compound & symmetry & method & result \\
\hline
SbNOF6 & P21 & the Bethe-Salpeter equation for an X-ray absorption spectrum (on r2SCAN's bands) & BSE absorption cross-section at the first O K-edge peak 9.64 Mb \\
Rb2CdGe & Cmcm, #63 & r²SCAN & bulk modulus B_0 15 GPa \\
Ge(TeO3)2 & P-3, #147 & HSE06+D3 & formation energy per atom -1.10 eV atom⁻¹ \\
SiOSe & P21/c, #14 & r2SCAN with the gap of HSE06, with independent particles & imaginary refractive index k of the film at 193 nm 0.37; Re(ñ) of the film at 193 nm 2.65 \\